Q: What does r2SCAN give for Ca2PtCu4Ge3 (#115)?
A: The interband ε2 (0.5 eV) is 79, the interband ε2 (0.75 eV) is 57, the interband ε2 (1 eV) is 32, the interband ε2 (1.25 eV) is 23, the interband ε2 (1.5 eV) is 21 and the interband ε2 (2 eV) is 11.

Task: estimate the r2SCAN+U result for YNi4Au3O12 (#204).
Answer: interband ε2 (0.5 eV) 14, interband ε2 (0.75 eV) 16, interband ε2 (1 eV) 9.1, interband ε2 (1.25 eV) 6.9, interband ε2 (1.5 eV) 4.9 and interband ε2 (2 eV) 2.5